Computed values

harmonic transition-state theory on rev-vdW-DF2 gives CH2CCHC* → CH2C* + CHC* on Ir(111) precovered with 3.9 C atoms/nm² (periodic surface cell of 1.03 square nanometres) (remark: this method missed its lab check on clean surfaces' barriers; the layer rearranges into a higher form than its reference, and a lower one may exist; the search may have missed a lower arrangement of the layer) a log10 k_fwd (s⁻¹) at 200 °C of -2.9, a log10 k_fwd (s⁻¹) at 300 °C of 0.0, a log10 k_fwd (s⁻¹) at 400 °C of 2.1 and a log10 of the backward rate constant in site⁻¹ s⁻¹ at 300 °C and unit coverages of 4.1. harmonic transition-state theory on RPBE//rev-vdW-DF2 gives Hhfac(ads) → hfac(ads) + H(ads) on Rh(100) (Hhfac: hexafluoroacetylacetone (enol), hfac: hexafluoroacetylacetonate) a log10 k_fwd (s⁻¹) at 200 °C of 5.5, a log10 k_fwd (s⁻¹) at 300 °C of 7.0, a log10 k_fwd (s⁻¹) at 400 °C of 8.0, a log10 of the backward rate constant in site⁻¹ s⁻¹ at 300 °C and unit coverages of 5.0 and a common logarithm of the reaction probability per molecule striking the surface from the gas at 300 °C of -8.8. harmonic transition-state theory on rev-vdW-DF2 gives the elementary step CH3CH(CH3)OH* → CH3CH(CH3)O* + H* on the Ru(0001) surface precovered by 3.1 Me-amd nm⁻² (1.59 nm² cell, Me-amd: N,N'-dimethylacetamidinate) (remark: this method missed its lab check on clean surfaces' barriers; may be too fast, as any rise to the separated fragments isn't counted) a log10 k_fwd (s⁻¹) at 200 °C of 5.6, a log10 k_fwd (s⁻¹) at 300 °C of 6.6, a log10 k_fwd (s⁻¹) at 400 °C of 7.3 and a decadic logarithm of the reactive sticking coefficient at 300 °C in the absence of blocking by the layer of -6.2.